tetragonal spinel Mn3O4, neutral point defect Vac_Mn (site 2 of 2), 28-site supercell
functional: PBEsol
remark: doubtful: the moment doesn't fit the electron count, so bands are partly filled on this k-mesh
net spin moment of the cell: 3.918 μB
largest spin moment on one atom: 3.617 μB